Computed values

Within r2SCAN with HSE06 band edges, interstitial H in BaCu2O2 [I41/amd] (in the growth that favours it most) is found to have a defect formation enthalpy with the Fermi energy at midgap of 1.77 eV.

Within hybrid DFT (HSE06), N_S in Bi2Se2S [Pnma, no. 62] (remark: further charges may be stable) is found to have a (+/3+) defect level above the top of the valence band of 0.55 eV, a (+/3+) defect level below the bottom of the conduction band of 0.99 eV, a (-/+) defect level above the top of the valence band of 0.73 eV and a (-/+) defect level below the bottom of the conduction band of 0.81 eV.

Within r2SCAN with HSE06 band edges, Ge_S in Ag2BeGeS4 [I-4, no. 82] (at the defect's most favorable μ limit) is found to have a defect formation enthalpy with the Fermi energy at midgap of 2.39 eV.

Si on Ge's site next to a vacancy of Ge in α-quartz GeO2 [P3121] was studied in PBE0 (remark: Si_Ge–v_Ge(-4) may not be converged; Si_Ge–v_Ge can rearrange into a lower defect; v_Ge(-4) may not be converged; v_Ge can rearrange into a lower defect), where its pairing energy (Si_Ge^0 + Vac_Ge^4- ⇌ (Si_Ge–Vac_Ge)^4-, positive = bound) equals -0.37 eV.